Simulation summary

C10H8BCl2N2 (#2) by r²SCAN+rVV10 -> E(VB) − E(VB−1) 2.57 eV
BaSrMgSbP (#36) by r²SCAN+rVV10 -> E(VB) − E(VB−1) 0.28 eV
BaY2Ge3O10 (#11) by r2SCAN -> E(VB) − E(VB−1) 0.00 eV
C13H17FO3S (#4) by r²SCAN+rVV10 -> E(VB) − E(VB−1) 0.11 eV
RbGaCl3 (#14) by r²SCAN+rVV10 -> E(VB) − E(VB−1) 0.00 eV
Cs3Sm2TbSe6 (#12) by r²SCAN+rVV10 -> E(VB) − E(VB−1) 0.00 eV
LaSbO4 (C2/c) by r2SCAN -> E(VB) − E(VB−1) 0.00 eV
K2ZnO2 (#72) by r2SCAN -> E(VB) − E(VB−1) 0.12 eV